Calculated properties

orthorhombic Mg8NiSn2 [#71] by DFT-r2SCAN -> DOS at EF with SOC 0.31 per eV per atom
Ca5Ir2Zn5 [C2/m] by DFT-r2SCAN -> DOS at EF with SOC 0.46 per eV per atom, SOC-corrected cohesive energy 2.86 eV per atom
hexagonal La3CSb [#194] by r2SCAN+rVV10 -> DOS at EF with SOC 0.69 per eV per atom
tetragonal ScHfIr2 [#123] by DFT-r2SCAN -> DOS at EF with SOC 0.42 per eV per atom, SOC-corrected cohesive energy 6.75 eV per atom
orthorhombic Cu3SnF8 [#21] by r2SCAN+U -> DOS at EF with SOC 0.33 per eV per atom
Sr3Au2Al4 [C2/m] by DFT-r2SCAN -> DOS at EF with SOC 0.48 per eV per atom
RaLa2Mn2O7 [I4/mmm] by r2SCAN+U -> DOS at EF with SOC 0.08 per eV per atom
monoclinic Sc4Sb2PSe [#10] by DFT-r2SCAN -> DOS at EF with SOC 0.30 per eV per atom
tetragonal Ga2BiAs [#115] by r2SCAN+rVV10 -> DOS at EF with SOC 0.02 per eV per atom
Am2BrF4 [R-3m] by DFT-r2SCAN -> DOS at EF with SOC 1.19 per eV per atom
hexagonal Y3Al4Sn2 [#189] by DFT-r2SCAN -> DOS at EF with SOC 0.49 per eV per atom
orthorhombic YHf2Cu4Si4 [#71] by DFT-r2SCAN -> DOS at EF with SOC 0.38 per eV per atom, SOC-corrected cohesive energy 5.16 eV per atom
Sc5SnS4 [I4/m] by DFT-r2SCAN -> DOS at EF with SOC 0.44 per eV per atom
tetragonal Sr8Pd5Pt [#82] by DFT-r2SCAN -> DOS at EF with SOC 0.38 per eV per atom
tetragonal WPt12Al3 [#123] by DFT-r2SCAN -> DOS at EF with SOC 0.47 per eV per atom, SOC-corrected cohesive energy 5.59 eV per atom
tetragonal Cs2Lu2Sb2S [#139] by r2SCAN+rVV10 -> DOS at EF with SOC 0.21 per eV per atom